DFT results

Crystal	Symmetry	Method	Result
HoCsS₂	R-3m	r²SCAN+rVV10	⟨V_Bader⟩(Cs) 34.5 Å3; ⟨V_Bader⟩(Ho) 15.4 Å3; ⟨V_Bader⟩(S) 31.5 Å3
AuNb₂B₂	Cmmm	r²SCAN	⟨V_Bader⟩(Nb) 12.6 Å3; ⟨V_Bader⟩(Au) 20.9 Å3; ⟨V_Bader⟩(B) 8.8 Å3
C₈H₈N₁₈O₈	P-1	r²SCAN+rVV10	⟨V_Bader⟩(C) 5.6 Å3; ⟨V_Bader⟩(H) 2.6 Å3; ⟨V_Bader⟩(O) 16.0 Å3; ⟨V_Bader⟩(N) 12.1 Å3
InAgSrBa	Amm2	r²SCAN	⟨V_Bader⟩(Ba) 34.2 Å3; ⟨V_Bader⟩(Sr) 25.4 Å3; ⟨V_Bader⟩(Ag) 41.2 Å3; ⟨V_Bader⟩(In) 46.7 Å3
VLiTe₂	C2/m	r²SCAN	⟨V_Bader⟩(Li) 4.0 Å3; ⟨V_Bader⟩(V) 12.3 Å3; ⟨V_Bader⟩(Te) 38.8 Å3
GaPtPd₂	P4/mmm	r²SCAN	⟨V_Bader⟩(Pd) 15.0 Å3; ⟨V_Bader⟩(Pt) 17.8 Å3; ⟨V_Bader⟩(Ga) 11.2 Å3
Sc2MgPd2	Immm	r²SCAN	⟨V_Bader⟩(Sc) 12.5 Å3; ⟨V_Bader⟩(Mg) 7.1 Å3; ⟨V_Bader⟩(Pd) 31.6 Å3
Al₆CuNi₅	Cmmm	r²SCAN	⟨V_Bader⟩(Ni) 18.0 Å3; ⟨V_Bader⟩(Cu) 16.8 Å3; ⟨V_Bader⟩(Al) 6.0 Å3
La2NiRh2	Cmce	r²SCAN	⟨V_Bader⟩(La) 21.4 Å3; ⟨V_Bader⟩(Ni) 17.3 Å3; ⟨V_Bader⟩(Rh) 21.6 Å3
Li₂NiSnP₂O₈	P2₁/m	r²SCAN+U	⟨V_Bader⟩(Li) 3.5 Å3; ⟨V_Bader⟩(Ni) 9.5 Å3; ⟨V_Bader⟩(Sn) 21.8 Å3; ⟨V_Bader⟩(P) 2.8 Å3; ⟨V_Bader⟩(O) 15.4 Å3
ZnHf₄Ge	P4/mcc	r²SCAN	⟨V_Bader⟩(Hf) 18.7 Å3; ⟨V_Bader⟩(Zn) 19.6 Å3; ⟨V_Bader⟩(Ge) 21.4 Å3
MoNd₂Te₃O₁₂	Pnma	r²SCAN+rVV10	⟨V_Bader⟩(Nd) 15.7 Å3; ⟨V_Bader⟩(Mo) 10.4 Å3; ⟨V_Bader⟩(Te) 17.0 Å3; ⟨V_Bader⟩(O) 14.3 Å3
Al₆Y₂Ca	P6/mmm	r²SCAN	⟨V_Bader⟩(Ca) 13.9 Å3; ⟨V_Bader⟩(Y) 17.0 Å3; ⟨V_Bader⟩(Al) 24.2 Å3
LiSrPu2N4	Cmcm	r²SCAN	⟨V_Bader⟩(Li) 2.7 Å3; ⟨V_Bader⟩(Sr) 17.8 Å3; ⟨V_Bader⟩(Pu) 16.5 Å3; ⟨V_Bader⟩(N) 15.2 Å3
AlPt₂Li₄Ge	P-4m2	r²SCAN	⟨V_Bader⟩(Li) 3.2 Å3; ⟨V_Bader⟩(Pt) 33.1 Å3; ⟨V_Bader⟩(Al) 9.7 Å3; ⟨V_Bader⟩(Ge) 19.5 Å3
ZnNa₂F₅	Immm	r²SCAN	⟨V_Bader⟩(Na) 8.8 Å3; ⟨V_Bader⟩(Zn) 7.2 Å3; ⟨V_Bader⟩(F) 15.5 Å3
C₁₈H₁₈Cl₂N₂O₂	P-1	r²SCAN+rVV10	⟨V_Bader⟩(C) 10.3 Å3; ⟨V_Bader⟩(H) 5.3 Å3; ⟨V_Bader⟩(O) 16.9 Å3; ⟨V_Bader⟩(N) 14.1 Å3; ⟨V_Bader⟩(Cl) 29.3 Å3
Au₃MgBa₂Ge₄	P-4m2	r²SCAN	⟨V_Bader⟩(Ba) 25.6 Å3; ⟨V_Bader⟩(Mg) 7.2 Å3; ⟨V_Bader⟩(Au) 26.5 Å3; ⟨V_Bader⟩(Ge) 23.2 Å3
GaKCl₃	P2₁/c	r²SCAN+rVV10	⟨V_Bader⟩(K) 21.7 Å3; ⟨V_Bader⟩(Ga) 14.8 Å3; ⟨V_Bader⟩(Cl) 35.1 Å3
PdBa₄P	C2/m	r²SCAN+rVV10	⟨V_Bader⟩(Ba) 49.5 Å3; ⟨V_Bader⟩(Pd) 45.1 Å3; ⟨V_Bader⟩(P) 43.2 Å3
Ba3SrAu4	Im-3m	r²SCAN	⟨V_Bader⟩(Ba) 26.9 Å3; ⟨V_Bader⟩(Sr) 20.8 Å3; ⟨V_Bader⟩(Au) 36.2 Å3
FeTaTe4	Pmn21	r²SCAN+rVV10	⟨V_Bader⟩(Fe) 12.2 Å3; ⟨V_Bader⟩(Ta) 15.1 Å3; ⟨V_Bader⟩(Te) 31.7 Å3
UTlCsBr₆	P-31c	r²SCAN+U	⟨V_Bader⟩(Cs) 41.3 Å3; ⟨V_Bader⟩(Tl) 34.2 Å3; ⟨V_Bader⟩(U) 20.3 Å3; ⟨V_Bader⟩(Br) 43.2 Å3
C₈H₅NiS₅	P2₁	r²SCAN+rVV10	⟨V_Bader⟩(Ni) 12.1 Å3; ⟨V_Bader⟩(C) 10.6 Å3; ⟨V_Bader⟩(H) 6.2 Å3; ⟨V_Bader⟩(S) 26.2 Å3
Nb₂Ta₃B₆	Cmmm	r²SCAN	⟨V_Bader⟩(Ta) 12.5 Å3; ⟨V_Bader⟩(Nb) 12.6 Å3; ⟨V_Bader⟩(B) 9.2 Å3
AlCuGeTe₄	I-4	r²SCAN+rVV10	⟨V_Bader⟩(Cu) 17.1 Å3; ⟨V_Bader⟩(Al) 8.7 Å3; ⟨V_Bader⟩(Ge) 20.6 Å3; ⟨V_Bader⟩(Te) 39.3 Å3
AlPd₄Ni	Cmmm	r²SCAN	⟨V_Bader⟩(Ni) 10.8 Å3; ⟨V_Bader⟩(Pd) 16.7 Å3; ⟨V_Bader⟩(Al) 5.6 Å3
K₂Np₃O₁₄Te₂	P-1	r²SCAN+U	⟨V_Bader⟩(K) 20.0 Å3; ⟨V_Bader⟩(Np) 14.3 Å3; ⟨V_Bader⟩(Te) 21.2 Å3; ⟨V_Bader⟩(O) 16.1 Å3
GaCuPtRh	F-43m	r²SCAN	⟨V_Bader⟩(Rh) 15.4 Å3; ⟨V_Bader⟩(Pt) 17.9 Å3; ⟨V_Bader⟩(Cu) 10.1 Å3; ⟨V_Bader⟩(Ga) 10.3 Å3
TiHfSc	P-6m2	r²SCAN	⟨V_Bader⟩(Sc) 13.8 Å3; ⟨V_Bader⟩(Hf) 26.5 Å3; ⟨V_Bader⟩(Ti) 22.4 Å3
SrBa₂TeO₆	C2/m	r²SCAN	⟨V_Bader⟩(Ba) 24.0 Å3; ⟨V_Bader⟩(Sr) 15.2 Å3; ⟨V_Bader⟩(Te) 8.4 Å3; ⟨V_Bader⟩(O) 14.6 Å3
SnAgBaTe₃	P2₁/m	r²SCAN+rVV10	⟨V_Bader⟩(Ag) 20.9 Å3; ⟨V_Bader⟩(Ba) 28.6 Å3; ⟨V_Bader⟩(Sn) 22.9 Å3; ⟨V_Bader⟩(Te) 41.3 Å3